Computed values

crystal  space group  case  functional  remark  result
SiBrN(CH3)2 on Si-terminated Mo5Si3(110)  -  -  rev-vdW-DF2  this method missed its lab check  formation energy (against CH4(g), NH3(g), SiH4(g), HBr(g) and H2(g)) -0.62 eV
O interstitial near the Si(001) interface with HfO2  -  0.5 Å into the amorphous HfO2 from interface 1, the upper (001) face of Si against HfO2, bonded to 1 Hf + 2 Si at charge 0, bonded to 1 Hf + 1 Si at charge -2, Fermi level at the VBM of Si, against O2 molecules  HSE06  one site in one model; includes a wider rearrangement of the stack; not converged with the cell's size; not checked against measurements  formation energy (charge -2) -0.94 eV
Rh(C2H4)2* on Rh(100)  -  -  r2SCAN+rVV10//rev-vdW-DF2  the same calculation in rev-vdW-DF2 missed its lab check  formation energy (against Rh(s), CH4(g) and H2(g)) 2.63 eV
interstitial H near the amorphous SiO2/β-Ga2O3(-201) interface  -  0.1 Å into the β-Ga2O3 from interface 2, bonded to 1 O at charge +1, bonded to 1 Ga at charge -1, Fermi level at the VBM of β-Ga2O3, against H2 molecules  HSE06  one site in one model; its depth differs with its charge; not checked against measurements  formation energy (charge -1) 4.00 eV
interstitial C near the interface of SiO2 on the polar faces of 4H-SiC (model 3)  -  1.5 Å into the 4H-SiC from interface 1, the Si face, (0001), of 4H-SiC against SiO2, bonded to 2 C + 1 Si at charge +2, bonded to 1 C + 3 Si at charge -2, Fermi level at the VBM of 4H-SiC, against graphite  r2SCAN  one site in one model; the defect moves or rebonds away from this site; its depth differs with its charge; not checked against measurements  formation energy (charge +1) 3.57 eV
SiH2I adsorbed on Si-terminated IrSi(011) (axes b < a < c) precovered with 2.5 CH2CHCH2 per nm²  -  1.57 nm² cell  r2SCAN+rVV10//rev-vdW-DF2  the same calculation in rev-vdW-DF2 missed its lab check on clean surfaces  formation energy (against SiH4(g), HI(g) and H2(g)) -2.75 eV
As on Ga's site near the interface of Al2O3 on As-terminated GaAs(001)  -  2.5 Å into the GaAs from interface 2, the lower As-terminated (001) face of GaAs against Al2O3, at a site bonded to 4 As, Fermi level at the VBM of GaAs, against grey As and α-Ga  HISS  one site in one model; a hybrid's energy for a metal is a doubtful reference; not checked against measurements  formation energy (charge +2) 1.27 eV; formation energy (charge +1) 1.55 eV; formation energy (charge 0) 1.91 eV
an N vacancy near the interface of SiO2 on GaN(1-100)  -  1.8 Å into the GaN from interface 2, at a site bonded to 4 Ga, Fermi level at the VBM of GaN, against N2 molecules  r2SCAN  one site in one model; the defect moves or rebonds away from this site; a charge may be bound only by the small cell; not checked against measurements  formation energy (charge +3) -1.08 eV
atomic N adsorbed on Al-terminated Ni2Al3(10-11)  -  -  optB88-vdW//rev-vdW-DF2  the same calculation in rev-vdW-DF2 missed its lab check  formation energy (against NH3(g) and H2(g)) -1.42 eV
near-interface H_i at the GaAs(001)/pseudomorphic In0.5Ga0.5P interface  -  4.2 Å into the GaAs from interface 1, bonded to 1 As + 1 Ga at charge +1, bonded to 1 Ga at charge -1, Fermi level at the VBM of GaAs, against H2 molecules  HISS  one site in one model; not checked against measurements  formation energy (charge +1) 0.64 eV; formation energy (charge 0) 2.05 eV; formation energy (charge -1) 2.71 eV
COOH on Ru(0001) with 2.9 preadsorbed PF3 per nm²  -  1.02 nm² cell  optB88-vdW//rev-vdW-DF2  the same calculation in rev-vdW-DF2 missed its lab check on clean surfaces  formation energy (against H2O(g), CH4(g) and H2(g)) 0.89 eV; change in adsorption energy from the clean surface (positive if weaker) -0.06 eV
interstitial O near the interface of amorphous Al2O3 on bixbyite In2O3(001)  -  2.7 Å into the amorphous Al2O3 from interface 2, bonded to 1 Al + 1 In + 1 O at charge +2, bonded to 3 Al at charge -2, Fermi level at the VBM of bixbyite In2O3, against O2 molecules  HISS  one site in one model; not checked against measurements  formation energy (charge 0) 0.70 eV
interstitial C near the interface of Al2O3 on 4H-SiC(0001)  -  4.4 Å into the amorphous Al2O3 from interface 2, the C face, (000-1), of 4H-SiC against Al2O3, bonded to 1 Al + 2 O at charge +2, bonded to 3 Al + 1 O at charge -2, Fermi level at the VBM of 4H-SiC, against graphite  HSE06  one site in one model; includes a wider rearrangement of the stack; the defect moves or rebonds away from this site; not checked against measurements  formation energy (charge -2) 8.49 eV
interstitial O near the interface of amorphous HfO2 on monolayer WS2  -  0.1 Å into the monolayer WS2 from interface 1, bonded to 1 S at charge 0, bonded to 1 H + 1 Hf at charge -2, Fermi level at the VBM of monolayer WS2, against O2 molecules  HISS  one site in one model; the defect moves or rebonds away from this site; not checked against measurements  formation energy (charge -2) 1.77 eV
Al(CH3CH(CH2)CH3)Br adsorbed on Al-terminated D023-ZrAl3(110)  -  -  RPBE//rev-vdW-DF2  the same calculation in rev-vdW-DF2 missed its lab check  formation energy (against Al(s), HBr(g), CH4(g) and H2(g)) 1.44 eV
tetragonal Ru2Al3  I4/mmm, tetragonal  neutral vacant Ru site, rich limits set by the pure elements or spontaneous vacancies, ignoring other compounds  r2SCAN  not checked against measurements  formation energy (Ru-rich) 2.63 eV; formation energy (Al-rich) 0.71 eV
CH2 adsorbed on Ir(111) precovered with 3.1 acac per nm²  -  1.61 nm² cell, acac: acetylacetonate  RPBE//rev-vdW-DF2  the same calculation in rev-vdW-DF2 missed its lab check on clean surfaces; the layer rearranges into a lower form than its reference; the layer has a lower arrangement that the search missed; the search may have missed a lower arrangement of the layer  formation energy (against CH4(g) and H2(g)) 1.74 eV
Ge monovacancy in the vicinity of the Si0.75Ge0.25(110)/SiO2 interface with Si0.75Ge0.25 epitaxially strained to Si  -  2.6 Å into the Si0.75Ge0.25 from interface 2, at a site bonded to 4 Si, Fermi level at the VBM of Si0.75Ge0.25, against Ge  HSE06  one site in one model; not checked against measurements  formation energy (charge -1) 4.15 eV; formation energy (charge -2) 5.07 eV
atomic Rh adsorbed on Si-terminated MnP-type RhSi(011) (axes b < a < c) precovered with 15.2 Si per nm²  -  1.58 nm² cell  optB88-vdW//rev-vdW-DF2  the same calculation in rev-vdW-DF2 missed its lab check on clean surfaces  formation energy (against Rh(s)) -0.53 eV; change in adsorption energy from the clean surface (positive if weaker) -1.18 eV
interstitial hydrogen near the interface between amorphous HfO2 and the underlying amorphous In2O3  -  3.2 Å into the amorphous In2O3 from interface 1, bonded to 1 O at charge +1, bonded to 1 In at charge -1, Fermi level at the VBM of amorphous In2O3, against H2 molecules  HSE06  one site in one model; includes a wider rearrangement of the stack; not checked against measurements  formation energy (charge 0) 3.26 eV
atomic H adsorbed on Al/Ni-terminated NiAl(110) precovered with 2.4 acac per nm²  -  1.64 nm² cell, acac: acetylacetonate  RPBE//rev-vdW-DF2  the same calculation in rev-vdW-DF2 missed its lab check on clean surfaces; the layer rearranges into a lower form than its reference  formation energy (against H2(g)) -0.24 eV
Co(cyclo[C(CHCH3)CHCHCHCH])(EtCp) adsorbed on Co/Si-terminated CoSi2(110)  -  -  rev-vdW-DF2  this method missed its lab check  formation energy (against Co(s), CH4(g) and H2(g)) 13.15 eV
SiH2I adsorbed on Ni-terminated δ-Ni2Si(100) (axes b < a < c) precovered with 22.9 Ni per nm²  -  1.05 nm² cell  r2SCAN+rVV10//rev-vdW-DF2  the same calculation in rev-vdW-DF2 missed its lab check on clean surfaces; may include the slab's own magnetism; an adsorbed state may be short-lived  formation energy (against SiH4(g), HI(g) and H2(g)) -3.43 eV
atomic Co adsorbed on Co/Si-terminated CoSi(100) precovered with 15.4 Si per nm²  -  1.56 nm² cell  rev-vdW-DF2  this method missed its lab check on clean surfaces; the surface itself rearranges; the layer is metastable  formation energy (against Co(s)) -1.15 eV
missing Si atom close to the SiO2/Si(111) heterointerface  -  4.9 Å into the Si from interface 1, at a site bonded to 4 Si, Fermi level at the VBM of Si, against Si  HISS  one site in one model; a nearby site is lower; a lower state of another sort isn't counted; not checked against measurements  formation energy (charge +1) 4.10 eV; formation energy (charge 0) 4.36 eV; formation energy (charge -1) 5.33 eV
SiHI2 adsorbed on the Si-terminated TaSi2(10-12) surface pre-covered by 7.9 Br nm⁻²  -  1.53 nm² cell  rev-vdW-DF2  this method missed its lab check on clean surfaces; the surface itself rearranges; the layer has a lower arrangement that the search missed; may include a further rebuilding of the surface  formation energy (against HI(g), SiH4(g) and H2(g)) -1.05 eV
N-for-O substitution in amorphous Ga-Zn oxide with 5 Ga to every 1 Zn  -  mean over sites, Fermi level at the conduction band minimum, against ½N2 and ½O2  DD-PBE0  a learned potential made the glass; not checked against measurements, and a related check on crystals missed  formation energy (charge +1) 6.85 eV; formation energy (charge -1) 2.60 eV
SiH2CH3_ad on the Si termination of tetragonal WSi2(112) already bearing F adatoms at an areal density of 16.9 nm⁻²  -  1.24 nm² cell  optB88-vdW//rev-vdW-DF2  the same calculation in rev-vdW-DF2 missed its lab check on clean surfaces; the surface itself rearranges; the layer rearranges into a lower form than its reference; the layer has a lower arrangement that the search missed; may include a further rebuilding of the surface  formation energy (against CH4(g), SiH4(g) and H2(g)) 0.37 eV
Al(CH3)2Cp adsorbed on Al/Ru-terminated RuAl(110)  -  -  rev-vdW-DF2  this method missed its lab check; an adsorbate's ring lies on the surface, and has nearly left its metal; some starts fell apart, so it may be short-lived  formation energy (against Al(CH3)2Cp(g)) -3.04 eV; formation energy (against Al(s), CH4(g) and H2(g)) 4.00 eV
Zn_Hf near the a-HfO2/a-InGa3Zn2O8 interface  -  2.5 Å into the amorphous HfO2 from interface 2, at a site bonded to 6 O, Fermi level at the VBM of amorphous InGa3Zn2O8, against hcp Zn and hcp Hf  HISS  one site in one model; includes a wider rearrangement of the stack; a hybrid's energy for a metal is a doubtful reference; not checked against measurements  formation energy (charge +3) 3.51 eV; formation energy (charge +2) 4.87 eV; formation energy (charge +1) 7.05 eV
interstitial O near the interface of HfO2/SiO2 on Si(110)  -  1.1 Å into the amorphous SiO2 from interface 1, the upper (110) face of Si against SiO2, bonded to 2 Si at charge 0, bonded to 2 Si at charge -2, Fermi level at the VBM of Si, against O2 molecules  HISS  one site in one model; the defect moves or rebonds away from this site; not checked against measurements  formation energy (charge 0) -4.42 eV
V_As near the HfO2/GaAs(110) interface  -  0.9 Å into the GaAs from interface 1, the upper (110) face of GaAs against HfO2, at a site bonded to 3 Ga + 1 Hf, Fermi level at the VBM of GaAs, against grey As  HSE06  one site in one model; includes a wider rearrangement of the stack; not converged with the cell's size; not checked against measurements  formation energy (charge +1) 1.33 eV; formation energy (charge 0) 2.15 eV; formation energy (charge -1) 2.67 eV